Cu2ZnGa2S5 in Cm, +2.4% biaxial strain in the (010) plane, other dimensions held by r²SCAN -> electron effective mass m* 0.16 mₑ